DFT results

compound; symmetry; case; functional; remark; result
Zr2PtSi2Ge(100); Pmn21, no. 31; slab thickness = 8.1 Å; r2SCAN; -; work function 4.15 eV
HfTiTe4; P2/m, no. 10; 2D form, 1-layer slab; optB86b-vdW; -; work function 5.01 eV
ScRuPtSn; I-4m2, no. 119; neutral Sc-on-Sn antisite defect (ScSn), 32-atom cell, μi = μi(pure element); HSE06; doubtful: it includes the strain energy of another functional's geometry; E_f -0.70 eV
GdScSi; I4/mmm; (100) surface, 8.3 Å film; HSE06; -; work function 3.40 eV